We ran LAK on r²SCAN geometries on an O atom (bonded to 1 Ga and 2 Zn; 3.51 Å from the defect) at an O vacancy (charge 0; the missing O was bonded to 4 Zn; nearest metals Zn at 1.6 Å, Zn at 1.8 Å, Zn at 1.8 Å, Zn at 2.9 Å and Zn at 3.1 Å) in amorphous phase of In-Ga-Zn-O with 1:3:6 cation stoichiometry (remark: such values missed their lab check; a learned potential made the glass) and found that its ¹⁷O quadrupolar coupling constant C_Q is -2.81 MHz.